At the r²SCAN level, TiVO4 in Imm2 shows a net magnetization of 0.17 Bohr magnetons per atom. At the GGA-PBEsol level, Ba3 Mn1 O6 Sb2 (10-10) in #164 (5.0 Å film) shows a mean nearest-neighbor separation of 2.093 Å, a slab thickness between the outermost nuclei of 4.095 Å and a closest atom–atom distance of 1.835 Å. According to HSE, N2 S1 Te2 Y4 (0 1 0) in #12 (7.9 Å film) has a mean nearest-neighbor separation of 2.388 Å, a slab thickness between the outermost nuclei of 6.533 Å and a closest atom–atom distance of 2.069 Å. At the WC level, a neutral H interstitial in CaSc2Pd2 in P4/mbm (30-atom cell, from the pure elements) (remark: doubtful: it includes the strain energy of another functional's geometry) shows a defect formation enthalpy ΔH<sub>f</sub> of -0.82 eV. According to mBEEF, Ta4Cu3 in P6/mmm has a density of states N(E) averaged over approximately E<sub>F</sub> ± 0.4 eV of 0.781 states/eV per atom. At the r²SCAN+D3(BJ) level, a neutral W vacancy (next to 3 S and 3 Se) in TaW3S3Se5 in P3m1 (36-atom cell, from the pure elements) shows a defect formation enthalpy ΔH<sub>f</sub> of 5.38 eV. According to r²SCAN, N1 Nb1 Ta1 in #164 has a density of states N(E) averaged over approximately E<sub>F</sub> ± 0.4 eV of 0.429 states/eV per atom. According to HSE, Ga1 La1 Ni1 in #194 has a density of states N(E) averaged over approximately E<sub>F</sub> ± 0.4 eV of 0.751 states/eV per atom. At the r²SCAN level, Ga2 Y1 Zn2 in #139 (remark: doubtful: the k-mesh, or the interpolation on it, may be too coarse) shows an a of 4.074 Å and a c of 10.79 Å. At the HSE level, Pt2 Rh5 in #139 (remark: doubtful: it includes the strain energy of another functional's geometry) shows a formation enthalpy of -0.01 eV per atom. At the HSE level, a (100) slab of Cl1 Ni1 O3 Sr2 (about 8 Å thick, with V for the outermost Ni) shows a maximum site-projected spin moment of 1.655 μB. According to DFT-LDA, a Pd atom occupying a Ti lattice site in pseudobrookite-type Al<sub>2</sub>TiO<sub>5</sub> (1 in 6) has a calculated widest band gap in the vicinity of the Fermi level of 1.370 eV and a calculated energy of the lowest unoccupied state relative to the highest occupied state of 1.370 eV.